Simulation summary

* reconstructed OH-terminated amorphous InGaZnO4, recoil ejection of Ga(OH) from the surface, outward-normal kick to Ga(OH) (3× Ga-O surface bonds, Ga at −2.48 Å relative to the highest atom), 1.16 nm² cell area, 0 K, one trajectory, 16.61 eV recoil, fragment comprising the kicked atoms and ligands that remained bound to them, less any that dissociated: r²SCAN molecular dynamics (remark: may be off, as the trajectory didn't conserve energy well; a learned potential made the glass) retarding force on the leaving fragment at 82.23 fs 2.46 eV/Å, retarding force on the leaving fragment at 100.23 fs 0.68 eV/Å, retarding force on the leaving fragment at 121.23 fs 1.95 eV/Å, retarding force on the leaving fragment at 143.43 fs 0.29 eV/Å, retarding force on the leaving fragment at 172.35 fs 1.12 eV/Å, retarding force on the leaving fragment at 205.35 fs 2.35 eV/Å
* amorphous HfO2 slab, bare before O was replaced by 2 Cl at 0.8 per nm², recoil ejection of HfCl from the surface, Hf at z_top − 1.50 Å (z_top = highest atom), HfCl kicked as one unit along the outward normal with its shared ligands, bonded to the surface via 5 Hf-O and 1 Cl-Hf, A = 1.19 nm², T = 0 K, 20.46 eV recoil, single trajectory, fragment = kicked atoms + ligands that went with them − any that came off: r²SCAN molecular dynamics (remark: a learned potential made the glass) retarding force on the leaving fragment at 110.76 fs 0.96 eV/Å, retarding force on the leaving fragment at 137.45 fs 0.27 eV/Å, retarding force on the leaving fragment at 163.75 fs 1.86 eV/Å, retarding force on the leaving fragment at 194.62 fs 3.62 eV/Å, retarding force on the leaving fragment at 231.51 fs 2.13 eV/Å, retarding force on the leaving fragment at 273.51 fs 2.95 eV/Å
* clean Al(111) surface after addition of 4.8 Br/nm², recoil ejection of Br from the surface, kick along the outward normal to the Br atom, which has 1 Br-Al bond to the surface and is outermost, 0.83 nm² cell at 0 K, one trajectory after a recoil of 3.912 eV, the departing fragment being the kicked atoms with any ligands that hung on them, less any that have broken away: r²SCAN molecular dynamics retarding force on the leaving fragment at 194 fs 0.69 eV/Å, retarding force on the leaving fragment at 271.92 fs 0.39 eV/Å